According to GGA-PBEsol, NbMoO5 in Amm2 (-1% (010) biaxial strain) has a distance from oxygen to the furthest atom in its first coordination sphere of 2.066 Å and a perpendicular strain ε_⊥ along the (010) normal of 0.595 %.
According to GGA-PBEsol, YLuTa2O8 in P2 (at 3 GPa) has a distance from oxygen to the furthest atom in its first coordination sphere of 1.976 Å and a ΔV/V_0 of -1.914 %.
At the GGA-PBEsol level, monoclinic WO3 in P21/c (+2% biaxial strain in the (001) plane) shows a distance from oxygen to the furthest atom in its first coordination sphere of 2.100 Å and a perpendicular strain ε_⊥ along the (001) normal of -2.421 %.
At the GGA-PBEsol level, Pb2SbVO6 in Pmm2 (+1% uniaxial strain along [010]) shows a distance from oxygen to the furthest atom in its first coordination sphere of 2.127 Å and an average lateral strain of -0.357 %.